- Al2NP (#156), Se_P center, 1/9 substitution: DFT-PBEsol cell parameter a 3.471 angstrom, cell parameter along the c axis 5.802 angstrom, average nearest-neighbor distance at the 4-coordinate dopant site 2.407 angstrom, change in average atomic volume 1.266 %
- intermetallic Ru3TiAl2 (#164): PET-OMat-S (machine-learned potential) bulk modulus K 199 GPa